Relaxed structures from a DFT study of these cases:
- tris(cyclopentadienyl)lanthanum adsorbed on amorphous HfO2 with 6.7 OH per nm²
- the reaction O-H* + LaCp3 → O-La(C5H5)2* + CpH (LaCp3 = tris(cyclopentadienyl)lanthanum) on amorphous HfO2 with 6.7 OH per nm²
- the reaction LaCp3 → La(C5H5)2* + C5H5* (LaCp3 = tris(cyclopentadienyl)lanthanum) on amorphous HfO2 with 6.7 OH per nm²

They can include metastable forms and reference structures, such as a clean host or a free molecule. Learned potentials proposed many of the starting structures, and made any amorphous part.

A slab (C15H29Hf28LaO63), relaxed in r2SCAN+rVV10 with the first 49 atoms held:
136
Lattice="11.0452 0 0 -0.3012 10.8186 0 0 0 35" pbc="T T F"
H 3.936 6.808 6
O 4.146 7.474 6.655
H 0.503 1.544 7.021
H 2.618 3.776 7.006
O 1.034 0.885 7.479
O 1.971 3.436 7.627
H 6.892 8.544 7.691
O 1.544 9.102 7.87
O 9.528 8.735 8.066
Hf 3.057 7.979 8.209
H 4.377 10.627 8.22
O 2.018 6.307 8.3
O 4.565 9.685 8.312
O 6.901 8.256 8.61
Hf -0.088 9.996 8.558
O 10.165 4.413 8.75
Hf 2.333 1.742 8.914
O 4.261 1.958 8.916
Hf 1.026 4.792 8.981
H 6.879 6.044 8.958
O 9.872 0.572 9.287
O 6.962 5.309 9.578
O 7.57 2.533 9.751
Hf 8.725 8.243 9.782
O 1.72 0.124 9.932
Hf 5.617 9.168 10.042
O 1.548 3.061 10.13
Hf 8.717 4.309 10.109
O 3.958 7.954 10.117
Hf 5.618 2.347 10.356
O 9.403 6.454 10.39
O 10.53 9.066 10.431
O 5.564 0.263 10.567
Hf 8.797 1.012 10.78
O 7.66 9.826 10.836
O 0.983 5.385 10.872
O 5.046 4.194 10.951
O 6.887 7.56 10.973
O 9.74 2.813 11.216
Hf 6.206 5.764 11.69
O 1.466 8.172 11.661
Hf 0.732 10.249 11.7
Hf -0.152 6.857 11.828
Hf 0.517 3.438 11.92
O 7.726 4.499 11.956
O 4.279 2.08 12.061
O 6.846 1.814 12.203
Hf 3.387 7.977 12.179
O 5.192 9.052 12.168
O 9.955 0.171 12.259
O 0.98 1.479 12.336
O 4.172 6.115 12.326
O 2.796 10.184 12.55
Hf 5.158 0.301 12.638
O 10.287 5.037 12.583
Hf 4.024 4.002 12.772
O 9.401 8.102 12.815
Hf 7.375 8.676 12.762
O 2.083 3.881 13.155
O 6.759 6.863 13.47
O 6.701 10.448 13.504
Hf 7.47 3.129 13.603
O 5.776 4.262 13.602
O 0.444 9.914 13.72
O 0.403 6.857 13.897
Hf 10.779 1.063 13.981
O -0.078 3.152 14.209
O 3.04 8.116 14.237
O 8.85 1.732 14.276
O 4.446 0.141 14.535
Hf 10.242 5.142 14.565
O 8.284 4.715 14.816
Hf 10.171 8.604 14.755
Hf 2.25 10.093 14.754
H 5.731 4.998 14.86
O 7.894 8.724 14.909
O 3.201 5.218 14.99
O 1.561 1.226 15.062
O 6.541 1.867 15.062
Hf 7.896 0.146 15.158
O 3.889 2.87 15.231
Hf 1.855 3.322 15.15
Hf 1.936 6.806 15.35
Hf 7.495 6.653 15.402
O 9.606 10.512 15.37
O 9.519 6.828 15.606
O 0.754 5.034 15.807
O 5.823 5.431 15.783
O 1.007 8.638 15.809
Hf 4.9 1.368 16.076
O 3.114 10.706 16.704
O 6.557 0.005 16.775
Hf 4.179 4.711 16.785
O 2.922 6.471 17.148
O 2.392 3.559 17.222
O 7.108 7.196 17.35
H 6.145 10.001 17.268
O 5.11 2.88 17.548
H 7.451 4.191 17.46
H 9.826 9.166 17.505
H 2.529 10.722 17.467
H 1.711 4.053 17.694
H 10.095 4.471 17.695
H 0.108 6.805 17.674
H 6.262 6.821 17.671
H 2.974 6.897 18.008
H 5.823 2.927 18.195
C 7.999 4.197 18.394
O 4.912 5.601 18.422
C 10.186 8.68 18.402
C 9.398 4.338 18.513
C -0.134 7.468 18.491
H 5.547 5.231 19.042
H 5.108 8.011 19.493
La 8.394 6.848 19.595
C 7.466 4.071 19.7
C 10.035 9.198 19.703
C 0.165 7.246 19.849
C 9.729 4.29 19.885
H 6.437 3.892 19.989
H 9.531 10.117 19.965
H 6.893 9.911 20.168
H 10.722 4.345 20.304
H 0.725 6.414 20.251
C 5.835 7.953 20.29
C 8.538 4.133 20.619
C 10.658 8.306 20.602
C 6.774 8.947 20.643
H 5.404 5.961 21.18
C 6 6.862 21.167
H 8.457 4.038 21.692
H 10.734 8.429 21.672
C 7.513 8.473 21.748
C 7.045 7.18 22.065
H 8.298 9.007 22.262
H 7.395 6.56 22.879

A slab (C15H29Hf28LaO63), relaxed in r2SCAN+rVV10 with the first 49 atoms held:
136
Lattice="11.0452 0 0 -0.3012 10.8186 0 0 0 35" pbc="T T F"
H 3.936 6.808 6
O 4.146 7.474 6.655
H 0.503 1.544 7.021
H 2.618 3.776 7.006
O 1.034 0.885 7.479
O 1.971 3.436 7.627
H 6.892 8.544 7.691
O 1.544 9.102 7.87
O 9.528 8.735 8.066
Hf 3.057 7.979 8.209
H 4.377 10.627 8.22
O 2.018 6.307 8.3
O 4.565 9.685 8.312
O 6.901 8.256 8.61
Hf -0.088 9.996 8.558
O 10.165 4.413 8.75
Hf 2.333 1.742 8.914
O 4.261 1.958 8.916
Hf 1.026 4.792 8.981
H 6.879 6.044 8.958
O 9.872 0.572 9.287
O 6.962 5.309 9.578
O 7.57 2.533 9.751
Hf 8.725 8.243 9.782
O 1.72 0.124 9.932
Hf 5.617 9.168 10.042
O 1.548 3.061 10.13
Hf 8.717 4.309 10.109
O 3.958 7.954 10.117
Hf 5.618 2.347 10.356
O 9.403 6.454 10.39
O 10.53 9.066 10.431
O 5.564 0.263 10.567
Hf 8.797 1.012 10.78
O 7.66 9.826 10.836
O 0.983 5.385 10.872
O 5.046 4.194 10.951
O 6.887 7.56 10.973
O 9.74 2.813 11.216
Hf 6.206 5.764 11.69
O 1.466 8.172 11.661
Hf 0.732 10.249 11.7
Hf -0.152 6.857 11.828
Hf 0.517 3.438 11.92
O 7.726 4.499 11.956
O 4.279 2.08 12.061
O 6.846 1.814 12.203
Hf 3.387 7.977 12.179
O 5.192 9.052 12.168
O 9.956 0.171 12.259
O 0.981 1.479 12.336
O 4.173 6.115 12.327
O 2.795 10.184 12.55
Hf 5.159 0.3 12.638
O 10.286 5.037 12.582
Hf 4.025 4 12.775
O 9.401 8.103 12.816
Hf 7.375 8.675 12.763
O 2.082 3.885 13.155
O 6.761 6.863 13.471
O 6.702 10.448 13.504
Hf 7.471 3.13 13.602
O 5.778 4.264 13.602
O 0.444 9.914 13.72
O 0.404 6.857 13.898
Hf 10.778 1.063 13.98
O -0.078 3.152 14.207
O 3.039 8.117 14.237
O 8.85 1.732 14.275
O 4.448 0.137 14.534
Hf 10.243 5.142 14.565
O 8.285 4.715 14.817
Hf 10.171 8.605 14.755
Hf 2.25 10.092 14.754
H 5.733 5 14.859
O 7.893 8.724 14.912
O 3.202 5.221 14.991
O 1.56 1.227 15.062
O 6.541 1.867 15.06
Hf 1.855 3.321 15.148
Hf 7.896 0.146 15.159
O 3.89 2.87 15.216
Hf 7.497 6.654 15.404
Hf 1.935 6.807 15.35
O 9.605 10.512 15.37
O 9.52 6.828 15.606
O 0.755 5.032 15.806
O 5.824 5.433 15.782
O 1.007 8.64 15.81
Hf 4.898 1.371 16.07
O 3.113 10.711 16.702
O 6.554 0.006 16.773
Hf 4.179 4.715 16.784
O 2.922 6.473 17.149
O 2.397 3.555 17.218
H 6.137 10.002 17.265
H 7.458 4.173 17.437
O 7.118 7.186 17.358
O 5.108 2.883 17.542
H 9.818 9.125 17.522
H 2.526 10.733 17.465
H 1.716 4.046 17.693
H 10.103 4.432 17.681
H 0.096 6.759 17.654
H 6.269 6.815 17.677
H 2.966 6.897 18.01
H 5.831 2.931 18.178
C 8.004 4.164 18.372
O 4.914 5.604 18.423
C 10.193 8.632 18.41
C 9.403 4.294 18.495
C -0.131 7.418 18.479
H 5.54 5.226 19.047
La 8.408 6.796 19.599
H 5.131 7.982 19.554
C 7.467 4.026 19.676
C 10.058 9.139 19.717
C 0.183 7.182 19.832
C 9.73 4.23 19.868
H 6.436 3.853 19.961
H 9.56 10.056 19.994
H 0.744 6.344 20.22
H 10.723 4.276 20.29
C 5.865 7.901 20.343
H 6.935 9.854 20.255
C 8.538 4.072 20.598
C 10.689 8.237 20.6
C 6.813 8.881 20.71
H 5.426 5.894 21.196
C 6.029 6.79 21.195
H 8.453 3.966 21.67
H 10.778 8.35 21.671
C 7.558 8.378 21.798
C 7.084 7.082 22.092
H 8.351 8.895 22.317
H 7.436 6.442 22.889

A slab (C15H29Hf28LaO63), relaxed in r2SCAN+rVV10 with the first 49 atoms held:
136
Lattice="11.0452 0 0 -0.3012 10.8186 0 0 0 35" pbc="T T F"
H 3.936 6.808 6
O 4.146 7.474 6.655
H 0.503 1.544 7.021
H 2.618 3.776 7.006
O 1.034 0.885 7.479
O 1.971 3.436 7.627
H 6.892 8.544 7.691
O 1.544 9.102 7.87
O 9.528 8.735 8.066
Hf 3.057 7.979 8.209
H 4.377 10.627 8.22
O 2.018 6.307 8.3
O 4.565 9.685 8.312
O 6.901 8.256 8.61
Hf -0.088 9.996 8.558
O 10.165 4.413 8.75
Hf 2.333 1.742 8.914
O 4.261 1.958 8.916
Hf 1.026 4.792 8.981
H 6.879 6.044 8.958
O 9.872 0.572 9.287
O 6.962 5.309 9.578
O 7.57 2.533 9.751
Hf 8.725 8.243 9.782
O 1.72 0.124 9.932
Hf 5.617 9.168 10.042
O 1.548 3.061 10.13
Hf 8.717 4.309 10.109
O 3.958 7.954 10.117
Hf 5.618 2.347 10.356
O 9.403 6.454 10.39
O 10.53 9.066 10.431
O 5.564 0.263 10.567
Hf 8.797 1.012 10.78
O 7.66 9.826 10.836
O 0.983 5.385 10.872
O 5.046 4.194 10.951
O 6.887 7.56 10.973
O 9.74 2.813 11.216
Hf 6.206 5.764 11.69
O 1.466 8.172 11.661
Hf 0.732 10.249 11.7
Hf -0.152 6.857 11.828
Hf 0.517 3.438 11.92
O 7.726 4.499 11.956
O 4.279 2.08 12.061
O 6.846 1.814 12.203
Hf 3.387 7.977 12.179
O 5.192 9.052 12.168
O 9.955 0.164 12.266
O 0.977 1.479 12.341
O 4.171 6.111 12.326
O 2.798 10.175 12.547
Hf 5.151 0.3 12.638
O 10.302 5.035 12.594
Hf 7.386 8.694 12.746
Hf 4.016 4.009 12.752
O 9.411 8.088 12.794
O 2.085 3.858 13.166
O 6.73 6.883 13.466
O 6.691 10.456 13.486
Hf 7.473 3.12 13.614
O 5.757 4.223 13.607
O 0.453 9.906 13.732
O 0.4 6.865 13.918
Hf 10.791 1.065 13.994
O 3.028 8.108 14.242
O 8.86 1.728 14.267
O -0.072 3.158 14.253
O 4.423 0.172 14.528
Hf 10.229 5.157 14.578
O 8.283 4.706 14.779
Hf 10.166 8.593 14.759
O 7.945 8.761 14.835
Hf 2.256 10.086 14.766
H 5.781 4.874 14.901
O 3.195 5.172 15.016
Hf 7.913 0.121 15.139
O 1.572 1.226 15.075
O 6.564 1.849 15.104
Hf 1.869 3.34 15.176
O 3.883 2.832 15.371
Hf 7.42 6.689 15.379
Hf 1.948 6.801 15.378
O 9.633 10.521 15.402
O 9.464 6.836 15.625
O 0.739 5.063 15.843
O 5.873 5.314 15.819
O 0.998 8.611 15.858
Hf 4.941 1.302 16.122
H 8.859 2.899 16.61
O 3.133 10.644 16.708
O 6.25 10.651 16.7
Hf 4.224 4.643 16.815
O 6.653 7.633 16.966
H 6.157 9.715 16.971
O 3.001 6.459 17.16
H 0.899 0.833 17.278
O 2.314 3.646 17.283
H 2.57 10.627 17.493
O 5.08 2.792 17.634
C 8.579 3.136 17.629
H 1.736 4.364 17.575
H 6.089 7.114 17.562
H 8.918 5.345 17.736
H 3.224 6.935 17.965
C 8.578 4.43 18.207
H 5.818 2.846 18.257
C 0.768 0.752 18.35
H 7.939 1.167 18.456
O 4.978 5.509 18.469
H 9.524 10.601 18.509
C 8.083 2.228 18.589
H 5.725 5.131 18.944
H 1.175 6.053 18.859
C 10.685 0.213 19
H 2.645 1.644 19.168
C 1.695 1.16 19.347
La 10.672 3.023 19.544
C 8.083 4.319 19.522
C 7.787 2.957 19.767
C 0.967 5.511 19.772
H 2.795 4.266 20.06
H 7.968 5.127 20.23
C 10.892 0.311 20.393
C 1.821 4.578 20.412
H 10.038 6.336 20.354
C 1.126 0.879 20.606
C 10.861 5.671 20.568
H 7.382 2.547 20.682
H 9.917 10.779 21.163
H 1.587 1.057 21.566
C 1.186 4.156 21.595
C -0.062 4.822 21.687
H 1.585 3.458 22.316
H 10.272 4.73 22.497

A slab (C15H29Hf28LaO63), relaxed in r2SCAN+rVV10 with the first 49 atoms held:
136
Lattice="11.0452 0 0 -0.3012 10.8186 0 0 0 35" pbc="T T F"
H 3.936 6.808 6
O 4.146 7.474 6.655
H 0.503 1.544 7.021
H 2.618 3.776 7.006
O 1.034 0.885 7.479
O 1.971 3.436 7.627
H 6.892 8.544 7.691
O 1.544 9.102 7.87
O 9.528 8.735 8.066
Hf 3.057 7.979 8.209
H 4.377 10.627 8.22
O 2.018 6.307 8.3
O 4.565 9.685 8.312
O 6.901 8.256 8.61
Hf -0.088 9.996 8.558
O 10.165 4.413 8.75
Hf 2.333 1.742 8.914
O 4.261 1.958 8.916
Hf 1.026 4.792 8.981
H 6.879 6.044 8.958
O 9.872 0.572 9.287
O 6.962 5.309 9.578
O 7.57 2.533 9.751
Hf 8.725 8.243 9.782
O 1.72 0.124 9.932
Hf 5.617 9.168 10.042
O 1.548 3.061 10.13
Hf 8.717 4.309 10.109
O 3.958 7.954 10.117
Hf 5.618 2.347 10.356
O 9.403 6.454 10.39
O 10.53 9.066 10.431
O 5.564 0.263 10.567
Hf 8.797 1.012 10.78
O 7.66 9.826 10.836
O 0.983 5.385 10.872
O 5.046 4.194 10.951
O 6.887 7.56 10.973
O 9.74 2.813 11.216
Hf 6.206 5.764 11.69
O 1.466 8.172 11.661
Hf 0.732 10.249 11.7
Hf -0.152 6.857 11.828
Hf 0.517 3.438 11.92
O 7.726 4.499 11.956
O 4.279 2.08 12.061
O 6.846 1.814 12.203
Hf 3.387 7.977 12.179
O 5.192 9.052 12.168
O 9.955 0.16 12.263
O 0.977 1.474 12.335
O 4.171 6.112 12.327
O 2.799 10.173 12.547
Hf 5.149 0.3 12.635
O 10.296 5.036 12.591
Hf 7.38 8.696 12.748
Hf 4.027 4.006 12.767
O 9.406 8.09 12.793
O 2.091 3.863 13.162
O 6.731 6.884 13.468
O 6.679 10.454 13.502
Hf 7.474 3.12 13.614
O 5.771 4.246 13.616
O 0.452 9.9 13.731
O 0.394 6.867 13.909
Hf 10.785 1.058 13.987
O -0.076 3.148 14.222
O 3.027 8.114 14.244
O 8.856 1.72 14.261
O 4.405 0.206 14.521
Hf 10.227 5.145 14.575
O 8.281 4.696 14.806
Hf 10.157 8.594 14.752
O 7.943 8.757 14.837
Hf 2.25 10.09 14.768
H 5.797 4.871 14.936
O 3.212 5.199 15.001
Hf 7.913 0.129 15.148
O 1.573 1.225 15.06
O 6.56 1.866 15.098
Hf 1.856 3.312 15.159
O 3.908 2.877 15.324
Hf 7.437 6.683 15.376
Hf 1.926 6.798 15.356
O 9.629 10.516 15.391
O 9.473 6.831 15.611
O 0.753 5.043 15.804
O 5.877 5.312 15.859
O 1.001 8.606 15.864
Hf 4.933 1.322 16.11
O 3.142 10.667 16.689
O 6.258 10.737 16.73
Hf 4.164 4.658 16.772
O 6.737 7.609 16.999
H 6.162 9.848 17.111
O 2.343 3.579 17.236
O 2.962 6.429 17.154
O 5.039 2.815 17.623
H 6.158 7.13 17.606
H 2.797 10.429 17.558
H 1.667 4.11 17.672
H 4.426 8.497 17.773
H 3.037 6.96 17.956
O 4.984 5.474 18.528
H 5.257 2.77 18.556
H 5.831 5.084 18.774
C 4.268 8.731 18.817
H 2.041 8.628 19.041
H 1.305 5.773 19.17
C 3.016 8.81 19.477
H 6.338 9.09 19.535
C 5.278 9.064 19.743
H 2.753 3.564 19.757
H 7.607 5.309 20.029
C 1.725 5.512 20.134
C 2.48 4.353 20.445
La 4.333 6.521 20.732
C 3.264 9.191 20.817
C 7.052 5.555 20.927
C 4.656 9.356 20.976
H 7.591 7.687 21.238
C 1.557 6.253 21.321
H 1.005 7.176 21.419
H 6.089 3.62 21.491
C 7.067 6.806 21.575
H 2.514 9.352 21.578
C 6.272 4.665 21.703
C 2.781 4.388 21.819
H 5.159 9.656 21.884
H 3.339 3.641 22.363
C 2.224 5.569 22.361
C 5.814 5.368 22.837
C 6.297 6.693 22.754
H 2.265 5.874 23.398
H 6.136 7.474 23.485
H 5.207 4.964 23.633

A slab (C15H29Hf28LaO63), relaxed in r2SCAN+rVV10 with the first 49 atoms held:
136
Lattice="11.0452 0 0 -0.3012 10.8186 0 0 0 35" pbc="T T F"
H 3.936 6.808 6
O 4.146 7.474 6.655
H 0.503 1.544 7.021
H 2.618 3.776 7.006
O 1.034 0.885 7.479
O 1.971 3.436 7.627
H 6.892 8.544 7.691
O 1.544 9.102 7.87
O 9.528 8.735 8.066
Hf 3.057 7.979 8.209
H 4.377 10.627 8.22
O 2.018 6.307 8.3
O 4.565 9.685 8.312
O 6.901 8.256 8.61
Hf -0.088 9.996 8.558
O 10.165 4.413 8.75
Hf 2.333 1.742 8.914
O 4.261 1.958 8.916
Hf 1.026 4.792 8.981
H 6.879 6.044 8.958
O 9.872 0.572 9.287
O 6.962 5.309 9.578
O 7.57 2.533 9.751
Hf 8.725 8.243 9.782
O 1.72 0.124 9.932
Hf 5.617 9.168 10.042
O 1.548 3.061 10.13
Hf 8.717 4.309 10.109
O 3.958 7.954 10.117
Hf 5.618 2.347 10.356
O 9.403 6.454 10.39
O 10.53 9.066 10.431
O 5.564 0.263 10.567
Hf 8.797 1.012 10.78
O 7.66 9.826 10.836
O 0.983 5.385 10.872
O 5.046 4.194 10.951
O 6.887 7.56 10.973
O 9.74 2.813 11.216
Hf 6.206 5.764 11.69
O 1.466 8.172 11.661
Hf 0.732 10.249 11.7
Hf -0.152 6.857 11.828
Hf 0.517 3.438 11.92
O 7.726 4.499 11.956
O 4.279 2.08 12.061
O 6.846 1.814 12.203
Hf 3.387 7.977 12.179
O 5.192 9.052 12.168
O 9.956 0.171 12.259
O 0.981 1.479 12.336
O 4.173 6.115 12.328
Hf 5.159 0.3 12.638
O 10.287 5.037 12.583
O 2.795 10.184 12.55
Hf 4.024 4.001 12.774
O 9.401 8.103 12.816
Hf 7.375 8.675 12.763
O 2.082 3.885 13.154
O 6.76 6.863 13.471
O 6.701 10.447 13.504
Hf 7.471 3.13 13.602
O 5.778 4.264 13.601
O 0.444 9.914 13.72
O 0.404 6.858 13.898
Hf 10.778 1.063 13.981
O -0.078 3.152 14.207
O 3.039 8.117 14.237
O 8.85 1.732 14.275
O 4.448 0.138 14.534
Hf 10.243 5.142 14.565
O 8.285 4.716 14.817
Hf 10.171 8.605 14.756
Hf 2.25 10.092 14.754
H 5.733 5 14.858
O 7.893 8.724 14.912
O 3.201 5.221 14.991
O 1.56 1.227 15.062
O 6.54 1.868 15.06
Hf 1.855 3.321 15.148
Hf 7.896 0.146 15.158
O 3.889 2.871 15.216
Hf 7.497 6.654 15.404
Hf 1.935 6.807 15.351
O 9.605 10.512 15.37
O 9.52 6.828 15.607
O 0.755 5.033 15.806
O 5.823 5.433 15.782
O 1.006 8.64 15.81
Hf 4.898 1.371 16.07
O 3.113 10.711 16.703
O 6.553 0.006 16.772
Hf 4.179 4.716 16.784
O 2.921 6.473 17.149
O 2.397 3.556 17.219
H 6.137 10.003 17.264
H 7.458 4.177 17.436
O 7.117 7.183 17.358
O 5.108 2.884 17.542
H 9.814 9.128 17.524
H 2.525 10.734 17.464
H 1.715 4.047 17.693
H 10.103 4.437 17.681
H 0.093 6.765 17.657
H 6.268 6.812 17.677
H 2.969 6.898 18.01
H 5.833 2.933 18.176
C 8.003 4.167 18.371
O 4.916 5.605 18.421
C 10.187 8.636 18.412
C 9.402 4.298 18.495
C -0.135 7.423 18.482
H 5.542 5.227 19.044
H 5.129 8 19.542
La 8.402 6.799 19.601
C 7.466 4.03 19.675
C 10.05 9.142 19.72
C 0.178 7.186 19.835
C 9.729 4.234 19.867
H 6.435 3.857 19.96
H 9.552 10.06 19.997
H 0.739 6.349 20.223
H 10.722 4.281 20.29
C 5.857 7.912 20.335
H 6.937 9.86 20.264
C 8.536 4.075 20.597
C 10.682 8.241 20.603
C 6.808 8.885 20.713
H 5.405 5.903 21.174
C 6.012 6.796 21.182
H 8.451 3.97 21.669
H 10.77 8.354 21.674
C 7.545 8.373 21.802
C 7.063 7.077 22.085
H 8.337 8.884 22.328
H 7.407 6.431 22.881

A slab (C15H29Hf28LaO63), relaxed in r2SCAN+rVV10 with the first 49 atoms held:
136
Lattice="11.0452 0 0 -0.3012 10.8186 0 0 0 35" pbc="T T F"
H 3.936 6.808 6
O 4.146 7.474 6.655
H 0.503 1.544 7.021
H 2.618 3.776 7.006
O 1.034 0.885 7.479
O 1.971 3.436 7.627
H 6.892 8.544 7.691
O 1.544 9.102 7.87
O 9.528 8.735 8.066
Hf 3.057 7.979 8.209
H 4.377 10.627 8.22
O 2.018 6.307 8.3
O 4.565 9.685 8.312
O 6.901 8.256 8.61
Hf -0.088 9.996 8.558
O 10.165 4.413 8.75
Hf 2.333 1.742 8.914
O 4.261 1.958 8.916
Hf 1.026 4.792 8.981
H 6.879 6.044 8.958
O 9.872 0.572 9.287
O 6.962 5.309 9.578
O 7.57 2.533 9.751
Hf 8.725 8.243 9.782
O 1.72 0.124 9.932
Hf 5.617 9.168 10.042
O 1.548 3.061 10.13
Hf 8.717 4.309 10.109
O 3.958 7.954 10.117
Hf 5.618 2.347 10.356
O 9.403 6.454 10.39
O 10.53 9.066 10.431
O 5.564 0.263 10.567
Hf 8.797 1.012 10.78
O 7.66 9.826 10.836
O 0.983 5.385 10.872
O 5.046 4.194 10.951
O 6.887 7.56 10.973
O 9.74 2.813 11.216
Hf 6.206 5.764 11.69
O 1.466 8.172 11.661
Hf 0.732 10.249 11.7
Hf -0.152 6.857 11.828
Hf 0.517 3.438 11.92
O 7.726 4.499 11.956
O 4.279 2.08 12.061
O 6.846 1.814 12.203
Hf 3.387 7.977 12.179
O 5.192 9.052 12.168
O 9.977 0.153 12.243
O 0.988 1.477 12.341
O 4.169 6.108 12.329
Hf 5.163 0.304 12.64
O 10.299 5.035 12.589
O 2.806 10.164 12.553
Hf 4.009 4.012 12.733
O 9.401 8.083 12.793
Hf 7.376 8.698 12.758
O 2.088 3.83 13.185
O 6.717 6.88 13.471
O 6.681 10.453 13.523
Hf 7.462 3.111 13.63
O 5.726 4.187 13.636
O 0.459 9.896 13.727
O 0.395 6.865 13.912
Hf 10.792 1.055 13.98
O 8.853 1.702 14.209
O -0.082 3.153 14.236
O 3.034 8.101 14.242
O 4.386 0.266 14.509
Hf 10.214 5.154 14.571
O 8.263 4.705 14.778
Hf 10.163 8.579 14.752
O 7.942 8.75 14.845
Hf 2.262 10.094 14.752
H 5.754 4.853 14.948
O 3.186 5.13 15.05
O 1.558 1.217 15.095
O 6.572 1.848 15.136
Hf 7.928 0.131 15.177
Hf 1.848 3.33 15.198
Hf 7.407 6.682 15.382
Hf 1.948 6.799 15.373
O 9.643 10.506 15.374
O 3.829 2.806 15.55
O 9.45 6.825 15.62
O 0.731 5.071 15.818
O 5.849 5.3 15.861
O 0.991 8.594 15.86
Hf 4.967 1.261 16.164
H 9.784 2.728 16.233
O 3.197 10.54 16.677
O 6.22 10.602 16.687
Hf 4.202 4.6 16.849
O 6.64 7.623 16.971
H 6.144 9.667 16.963
C 9.396 2.648 17.237
O 2.985 6.442 17.159
O 2.168 3.693 17.38
H 1.669 4.522 17.488
H 2.743 10.394 17.515
H 6.076 7.117 17.575
H 9.614 0.473 17.68
O 5.155 2.776 17.667
H 8.854 4.755 17.724
H 0.805 10.796 17.926
C 9.252 1.449 17.976
C 8.88 3.712 18.01
H 3.138 6.893 17.995
H 5.923 2.853 18.247
O 4.903 5.46 18.535
H 3.249 1.488 18.683
H 0.717 6.307 18.674
C 1.329 0.347 18.92
H 5.518 5.046 19.142
C 8.662 1.778 19.215
C 8.428 3.173 19.234
C 2.449 1.127 19.312
La 0.291 2.917 19.34
C 0.662 5.727 19.587
H 8.424 1.084 20.009
H 2.792 5.175 19.984
C 0.511 0.175 20.056
H 8.012 3.731 20.062
H 9.542 5.812 20.059
H 10.332 10.432 20.091
C 1.753 5.145 20.285
C 10.534 5.479 20.323
C 2.31 1.44 20.676
C 1.101 0.866 21.135
H 3.004 2.024 21.261
C 1.24 4.533 21.445
C 10.882 4.72 21.461
H 0.722 0.907 22.147
H 1.814 4.014 22.198
H 10.205 4.384 22.235

A slab (H14Hf28O63), relaxed in r2SCAN+rVV10 with the first 49 atoms held:
105
Lattice="11.0452 0 0 -0.3012 10.8186 0 0 0 35" pbc="T T F"
H 3.936 6.808 6
O 4.147 7.473 6.655
H 0.503 1.544 7.021
H 2.618 3.776 7.005
O 1.034 0.885 7.479
O 1.971 3.436 7.627
H 6.892 8.544 7.691
O 1.544 9.102 7.869
O 9.528 8.735 8.066
Hf 3.057 7.979 8.209
H 4.377 10.627 8.22
O 2.018 6.307 8.3
O 4.565 9.685 8.311
O 6.901 8.257 8.61
Hf -0.088 9.996 8.559
O 10.165 4.413 8.75
Hf 2.333 1.742 8.914
O 4.261 1.958 8.916
Hf 1.026 4.792 8.981
H 6.879 6.044 8.958
O 9.872 0.572 9.287
O 6.962 5.309 9.578
O 7.571 2.533 9.751
Hf 8.725 8.243 9.782
O 1.72 0.124 9.932
Hf 5.617 9.168 10.042
O 1.548 3.061 10.13
Hf 8.717 4.309 10.109
O 3.958 7.954 10.117
Hf 5.618 2.347 10.356
O 9.403 6.454 10.389
O 10.53 9.066 10.431
O 5.564 0.263 10.567
Hf 8.797 1.012 10.78
O 7.66 9.826 10.836
O 0.983 5.385 10.872
O 5.046 4.194 10.951
O 6.887 7.56 10.973
O 9.74 2.813 11.216
Hf 6.206 5.764 11.69
O 1.466 8.172 11.661
Hf 0.733 10.249 11.7
Hf -0.152 6.857 11.828
Hf 0.517 3.438 11.92
O 7.726 4.499 11.956
O 4.279 2.079 12.061
O 6.846 1.814 12.203
Hf 3.387 7.977 12.179
O 5.192 9.052 12.168
O 9.975 0.179 12.257
O 1.004 1.495 12.356
O 4.182 6.124 12.352
Hf 5.16 0.298 12.626
O 10.29 5.046 12.6
O 2.787 10.188 12.555
Hf 7.381 8.698 12.746
Hf 4.044 3.95 12.823
O 9.406 8.107 12.791
O 2.073 4.009 13.154
O 6.748 6.896 13.477
O 6.7 10.471 13.481
Hf 7.498 3.156 13.585
O 5.813 4.309 13.608
O 0.448 9.919 13.734
O 0.38 6.893 13.923
Hf 10.789 1.073 13.997
O -0.058 3.164 14.209
O 2.996 8.111 14.243
O 8.86 1.741 14.268
O 4.473 0.055 14.532
Hf 10.236 5.165 14.585
Hf 10.142 8.613 14.747
O 3.874 2.781 14.829
O 8.296 4.706 14.825
O 7.94 8.778 14.84
Hf 2.247 10.079 14.758
O 6.551 1.915 15.048
H 5.802 4.866 14.969
Hf 7.9 0.15 15.14
O 1.548 1.246 15.104
Hf 1.873 3.343 15.111
O 3.223 5.232 15.149
Hf 7.435 6.705 15.387
Hf 1.9 6.827 15.387
O 9.617 10.536 15.396
O 9.472 6.854 15.624
O 0.772 5.048 15.803
Hf 4.861 1.436 15.93
O 5.894 5.315 15.889
O 0.992 8.648 15.869
O 6.508 0.016 16.695
O 3.095 10.789 16.697
Hf 4.192 4.89 16.912
O 6.697 7.646 16.982
H 6.066 9.935 17.035
O 2.555 3.514 17.167
O 2.952 6.636 17.2
H 2.485 10.805 17.438
O 5.085 2.957 17.475
H 6.139 7.174 17.618
H 2.631 2.799 17.803
H 5.997 3.03 17.775
H 3.054 7.136 18.011
O 4.922 5.749 18.584
H 5.535 5.33 19.19
